1. ZrTiC2 in P4/mmm: r2SCAN electronic density of states near the Fermi level (within about 0.2 eV) 0.136 states/eV per atom, directionally averaged bare plasma frequency 3.343 eV, Drude plasma frequency for light polarized in the basal plane 3.312 eV, ħω_p,c 3.405 eV, orientationally averaged ρλ figure of merit 28.16 10⁻¹⁶ Ω m², resistivity–mean free path product in the basal plane 29.01 10⁻¹⁶ Ω m²
2. monoclinic Sr2Sn4Sb3As in Cm, no. 8: PET-OMAD-S (machine-learned potential) VRH shear modulus G 25.54 GPa, E_Hill 62.92 GPa, maximum zone-centre vibrational frequency of the computational cell 159.0 cm⁻¹, ΔH_mix relative to SrSn2Sb2 (R-3m) and SrSn2As2 (R-3m) 7.630 meV/atom, Poisson's ratio (Hill) 0.232, longitudinal sound velocity vl (polycrystalline) 3.502 km/s
3. BaMgPF in P4/nmm: SCAN calculated lowest direct bandgap 2.118 eV
4. orthorhombic GaAl3N2As2 in Cmm2, no. 35: PBEsol formation energy per atom -0.48 eV atom⁻¹